We ran PBEsol on rescaled r²SCAN geometries on (111) cleavage through a layer of substitutional P on Si sites in cubic cobalt disilicide (Fm3̄m) (CaF2-type structure, P areal density 2.05 nm⁻² or 1 per 4 in-plane primitive cells, neutral supercell, cut between layers spaced 1.53 Å, Si outermost on both faces) (remark: not checked against measurements) and found that its relaxed ΔW_sep per P atom (bulk-to-surface E_seg, negative if embrittling) is -0.74 eV, its relative change in relaxed cleavage energy compared with the pristine crystal is -7.1 % and its relaxed work of separation W_sep (both surfaces combined) is 3.18 J/m².